Calculated properties

Crystal; Space group; System; Theory; Remark; Result
triclinic Ag₂MgC₂O₆; P-1; -; r2SCAN+rVV10; -; mean electron effective mass 0.59 m_e
(111)-oriented L12 AuCu₃ surface; -; 8.6 Å thick film; MS2; -; density of states within about 0.2 eV of the Fermi level 0.287 states/eV per atom
trigonal WSeTe; P-3m1; two-dimensional structure, 1-layer; rVV10; -; cleavage energy 0.46 J/m2
trigonal ordered Cd₀.₅Zn₀.₅Te; P3m1; Cu_Cd (site 3 of 3), on 1 of 9 sublattice sites; DFT-LDA; doubtful: it includes the strain energy of another functional's geometry; substitution energy 0.82 eV
HfTiN; Pmn21; -; DFT (PBE); -; "lattice constant a 3.152 Å; lattice constant b 5.204 Å; lattice constant c 5.124 Å"
Al5PAs3Sb; R3m; (11-20) surface, 8.1 Å film; r2SCAN meta-GGA; -; ionization energy 5.40 eV
monoclinic Sc₂Ti₂O₇; C2/m; Pb_Sc, doped with 25% lead; HSE03; -; "calculated widest gap near the Fermi level 1.984 eV; calculated gap between filled and empty levels 0.566 eV; net spin moment of the cell 0.997 μB; largest spin moment on one atom 0.254 μB"
(11-20)-oriented rhombohedral AgGaSbCl surface; R3m; 4.4 Å thick film; PBE+rVV10L; -; electron affinity 3.46 eV
monoclinic ordered Mg₀.₂₅Zn₀.₃₇₅Cd₀.₃₇₅O; Pm; -; MACE-MPA-0+D3(BJ) (machine-learned potential); -; volume 13.6 Å³/atom
Pd; Fm-3m; neutral O interstitial, 27-atom cell, from the pure elements; SevenNet-0 (machine-learned potential); -; formation energy 0.89 eV
Sn3ZnO4; Pmm2; F substituting for O (next to 2 Zn), 1 in 16; r2SCAN+D3(BJ)-ATM; doubtful: it includes the strain energy of another functional's geometry; substitution energy -0.10 eV
hexagonal ordered AlSe₀.₅S₀.₅; P-6m2; P_Se, on 1 of 18 sublattice sites; PBE+D3(BJ); -; "net spin moment of the cell 1 μB; largest spin moment on one atom 0.168 μB"